Formula	Symmetry	System	Functional	Mean NN distance [Å]	Film thickness (nucleus to nucleus) [Å]	Smallest interatomic separation [Å]
Zn3SO2	Cmc2_1	(110) surface plane, 10.2 Å thick film	r2SCAN	2.002	9.023	1.879